MoNbSi$_{4}$Ti$_{2}$ (Pmm2) / DFT-r2SCAN / E$_{form}$ -0.35 eV/atom
MnCoNi10 (C2/m) / MEAM (force field) / G$_{H}$ 85.27 GPa / E$_{VRH}$ 222.1 GPa / highest Γ-point phonon frequency of the simulation cell 320.1 cm⁻¹ / MnNi$_{5}$–CoNi$_{5}$ mixing energy (Cmmm endmembers as reference) 0.960 meV/atom / Voigt-Reuss-Hill Poisson ratio ν$_{VRH}$ 0.302 / longitudinal acoustic velocity (polycrystalline average) 5.858 km/s
ordered PbSe$_{0.8}$Te$_{0.2}$ (I4/mmm) / r2SCAN+SOC / calculated band gap 0.00 eV
ClLuO$_{4}$Sb$_{2}$ (P4/mmm) / DFT-r2SCAN / E$_{form}$ -2.19 eV/atom
ZrSeTe (C2/m), +1.6% uniaxial strain along [100] / r2SCAN+rVV10 / maximum distance from Se to its first-shell neighbors 2.690 angstrom / mean ε$_{trans}$ -0.295 %
AgAuS$_{4}$Y$_{2}$ (Pm) / evGW0@r2SCAN / calculated band gap 2.52 eV
F$_{6}$LaRh (R-3) / SevenNet-l3i5 (machine-learned potential) / atomic volume 19.7 Å^3/atom
ordered Sc$_{0.75}$In$_{0.25}$N (C2/m) / DFT-r2SCAN / atomic volume 11.8 Å^3/atom
MgHg7SSe7 (P3m1) / PET-OMAD-S (machine-learned potential) (remark: without LO-TO splitting) / highest phonon wavenumber at q = 0 (without LO–TO splitting) 281 cm⁻¹
ordered In$_{0.75}$Ga$_{0.25}$P$_{0.5}$Sb$_{0.5}$ (Cm) / OFR2 / calculated band gap 0.00 eV
GeMgP$_{2}$ (Pna2$_{1}$) / DFT-r2SCAN / E$_{form}$ -0.40 eV/atom
ordered Mg$_{0.25}$Cd$_{0.75}$Se$_{0.25}$Te$_{0.75}$ (R3m) / DFT-HSE06 / calculated band gap 1.64 eV
Ag$_{7}$In (Fm-3m) / mBEEF / density of states within about 0.2 eV of the Fermi energy 0.193 states/eV per atom
AuC$_{2}$N$_{3}$ (Cmcm), +1.2% isotropic strain within the (001) plane / HSE06+D3 / atomic volume 15.5 Å^3/atom
HfWSe2Te2 (P-6m2), on the lattice of VWSe2Te2 / r2SCAN+rVV10 (remark: without LO-TO splitting) / highest phonon wavenumber at q = 0 (without LO–TO splitting) 292 cm⁻¹
ordered MgZn$_{0.5}$Cd$_{0.5}$TiO$_{4}$ (Imm2) / DFT-PBEsol (remark: without LO-TO splitting) / highest phonon wavenumber at q = 0 (without LO–TO splitting) 715 cm⁻¹